[r2SCAN meta-GGA] Sr2PdZn [R3m]: average DOS within approximately ±0.2 eV of the Fermi level = 0.584 states/eV per atom
[TM] HfPd3 [R-3m], (0001) surface, 4.6 Å film: average DOS within approximately ±0.2 eV of the Fermi level = 0.597 states/eV per atom
[HSE06 hybrid DFT] (100)-oriented Ag4Cu3 surface [C2/m], 9.4 Å thick film: average DOS within approximately ±0.2 eV of the Fermi level = 0.235 states/eV per atom
[GGA-PBEsol] (100)-oriented YbMgGe surface [Pnma], 14.4 Å thick film: average DOS within approximately ±0.2 eV of the Fermi level = 3.036 states/eV per atom
[r2SCAN meta-GGA] (100)-oriented K3NiO2 surface [P4_2/mnm], 12.0 Å thick film: average DOS within approximately ±0.2 eV of the Fermi level = 0.354 states/eV per atom, spin polarization near the Fermi level = -98.66 %, maximum atom-resolved spin moment = 0.908 μ_B
[OFR2] (001)-oriented TaPt2 surface [I4/mmm], 12.6 Å thick film: average DOS within approximately ±0.2 eV of the Fermi level = 0.558 states/eV per atom
[GGA-PBEsol] (110)-oriented Hf3ZnO surface [Cmcm], 6.4 Å thick film: average DOS within approximately ±0.2 eV of the Fermi level = 0.996 states/eV per atom
[r2SCAN meta-GGA] Pt2AgZn2 [P4/mbm], (100) surface, 3.7 Å film: average DOS within approximately ±0.2 eV of the Fermi level = 0.342 states/eV per atom
[r2SCAN meta-GGA] GdPtSi [I4_1md]: average DOS within approximately ±0.2 eV of the Fermi level = 0.546 states/eV per atom, spin polarization near the Fermi level = 4.68 %, maximum atom-resolved spin moment = 6.836 μ_B
[r2SCAN meta-GGA] W3Mo2 [R-3m]: average DOS within approximately ±0.2 eV of the Fermi level = 0.436 states/eV per atom
[optPBE-vdW] (010)-oriented Ca3PdNi surface [P2_1/m], 8.3 Å thick film: average DOS within approximately ±0.2 eV of the Fermi level = 0.741 states/eV per atom
[r²SCAN+SOC] YRu2 [P63/mmc], (10-10) surface, 9.0 Å film: average DOS within approximately ±0.2 eV of the Fermi level = 1.215 states/eV per atom
[HSE12s] (101)-oriented YB4 surface [P4/mbm], 3.5 Å thick film: average DOS within approximately ±0.2 eV of the Fermi level = 0.328 states/eV per atom
[DFT-LDA] WRh2Co, (100) slab, film thickness ca. 8 Å, {0001} surface in the underlying hexagonal setting: average DOS within approximately ±0.2 eV of the Fermi level = 1.031 states/eV per atom, spin polarization near the Fermi level = -15.02 %, maximum atom-resolved spin moment = 0.749 μ_B
[r2SCAN meta-GGA] LaPd4In2, (101) slab, ca. 9 Å thick, in the ordered crystal's own setting, outermost In sites occupied by Cd: average DOS within approximately ±0.2 eV of the Fermi level = 0.545 states/eV per atom
[BLYP] (010)-oriented SrLaO4 surface [Cm], 4.1 Å thick film: average DOS within approximately ±0.2 eV of the Fermi level = 1.236 states/eV per atom
[TM] In2Al2N3P [P3m1]: average DOS within approximately ±0.2 eV of the Fermi level = 0.151 states/eV per atom
[r2SCAN meta-GGA] UHg2 [P6/mmm], (11-20) surface, 12.7 Å film: average DOS within approximately ±0.2 eV of the Fermi level = 0.893 states/eV per atom, spin polarization near the Fermi level = 17.59 %, maximum atom-resolved spin moment = 3.139 μ_B
[r2SCAN meta-GGA] (101)-oriented Ru2PtAl3 surface [P4/mmm], 8.6 Å thick film: average DOS within approximately ±0.2 eV of the Fermi level = 0.522 states/eV per atom
[GGA-PBEsol] WCrB [Immm], (100) surface, 6.1 Å film: average DOS within approximately ±0.2 eV of the Fermi level = 0.862 states/eV per atom
[r2SCAN meta-GGA] (101)-oriented EuCo2P2 surface [I4/mmm], 10.6 Å thick film: average DOS within approximately ±0.2 eV of the Fermi level = 0.757 states/eV per atom, spin polarization near the Fermi level = 50.54 %, maximum atom-resolved spin moment = 6.867 μ_B
[r2SCAN meta-GGA] (110)-oriented FeIr4Zn surface [P4/mmm], 7.6 Å thick film (remark: not the ground state): average DOS within approximately ±0.2 eV of the Fermi level = 0.953 states/eV per atom, spin polarization near the Fermi level = -3.08 %, maximum atom-resolved spin moment = 3.359 μ_B
[GGA-PBEsol] (001)-oriented CoCu2 surface [I4/mmm], 16.5 Å thick film: average DOS within approximately ±0.2 eV of the Fermi level = 0.874 states/eV per atom, spin polarization near the Fermi level = -62.52 %, maximum atom-resolved spin moment = 1.597 μ_B
[WC] AuAl8 [I4/mmm]: average DOS within approximately ±0.2 eV of the Fermi level = 0.327 states/eV per atom